Calculated properties

FrTl2TaO4 (I-42m) / HISS / mean electron mass 0.42 electron masses
Cs3RbSe2 (P-4m2) / WC / mean electron mass 0.41 electron masses
Rb2Ga2SeTe3 (No. 5) / LDA / mean electron mass 0.24 electron masses
RbAg2H2F (No. 139) / rSCAN / mean electron mass 0.54 electron masses
Sn3S5Te (No. 157) / LDA / mean electron mass 0.31 electron masses
AgCa2GaSe4 (I-42m) / HSE06 / mean electron mass 0.22 electron masses
Be2Si2P3Bi (C2) / r²SCAN / mean electron mass 0.24 electron masses
ZnIn2SnO6 (R3) / PBEsol+D3(BJ) / mean electron mass 0.17 electron masses
Cs5HBr3F (No. 8) / r²SCAN / mean electron mass 1.05 electron masses
CdTiSO6 (No. 149) / r2SCAN+rVV10 / mean electron mass 0.60 electron masses
Ca4P2IBr (No. 10) / r²SCAN (remark: doubtful) / mean electron mass 0.47 electron masses
RbKNa2MgZn3P4 (No. 8) / r2SCAN+D4 / mean electron mass 0.18 electron masses
BaSnWO6 (No. 149) / r²SCAN / mean electron mass 0.73 electron masses
H2InBr5 (No. 1) / optB88-vdW / mean electron mass 0.65 electron masses
LaScO2Te (No. 107) / SCAN+rVV10 / mean electron mass 1.55 electron masses
Li3OI (Pm-3m) / r²SCAN / mean electron mass 0.34 electron masses
MgNb2S6 (No. 12) / MS0 / mean electron mass 1.00 electron masses
Cs2LiRhCl6 (No. 164) / HSE06 (remark: doubtful) / mean electron mass 1.84 electron masses
KRb2Cu3P2 (No. 166) / r²SCAN / mean electron mass 0.49 electron masses
Rb2ZnCdOSe2 (No. 8) / GGA-PBEsol / mean electron mass 0.20 electron masses
LuGe2TaO8 (I-4) / r²SCAN / mean electron mass 1.67 electron masses
Au2Al2Se3S (No. 1) / rMS-RPBEl / mean electron mass 0.28 electron masses
Li2AlO2F (No. 164) / r²SCAN / mean electron mass 0.58 electron masses
LiInC (No. 216) / r²SCAN / mean electron mass 0.04 electron masses
PbCd3Se3S (No. 8) / r²SCAN / mean electron mass 0.69 electron masses
NaLiCdSnS3Se (No. 1) / PBEsol+D3 / mean electron mass 0.23 electron masses
HgMgC4N4S4 (No. 82) / HSE06 / mean electron mass 1.76 electron masses
Zr2Ta5NbO12 (P1) / r²SCAN (remark: doubtful) / mean electron mass 2.40 electron masses
CsLiCdO2 (P3m1) / r2SCAN+D4 / mean electron mass 0.31 electron masses
Sr2ZnSbAs (No. 36) / r²SCAN / mean electron mass 0.56 electron masses
Sr2SiO4 (No. 139) / r²SCAN / mean electron mass 0.54 electron masses
SnSi4O9 (No. 5) / r²SCAN (remark: doubtful) / mean electron mass 1.44 electron masses